## MgAg3Ga3 (R-3)
r²SCAN results
D(E) averaged from about 0.4 eV below to about 0.4 eV above EF: 0.227 states/eV per atom